Calculated properties

At the RPBE//rev-vdW-DF2 level, Al(CH3)I* dissociation to Al(CH3)* + I* at the (110) surface of molybdenum (remark: an adsorbate has partly split; a pose with a barely broken bond is lower; an earlier saddle may be higher; the top lies below the separated reactants or products) shows an E_TS − E_IS, with the adsorbed reactant as initial state of -0.05 eV.
At the RPBE//rev-vdW-DF2 level, the reaction CH2C(C)C(C)CH2O* → CH2C(C)C(C)CHO* + H* on Ru(0001) shows an E_TS − E_IS, with the adsorbed reactant as initial state of 1.03 eV.